DFT results

[r²SCAN] YRhGa [Pnma]: ρλ along the worst axis = 23.8 ×10⁻¹⁶ Ω m²
[r²SCAN] YMg3Ni8 [R3m]: ρλ along the worst axis = 12.4 ×10⁻¹⁶ Ω m²
[r²SCAN] Cr-Ni-Ga compound CrNi9Ga2 [P4/mmm]: ρλ along the worst axis = 33.4 ×10⁻¹⁶ Ω m², charge-current spin polarization Pj = 1 %
[r²SCAN] Fe-Ni-Pd compound Fe2NiPd [I4/mmm]: ρλ along the worst axis = 8.82 ×10⁻¹⁶ Ω m², charge-current spin polarization Pj = 43 %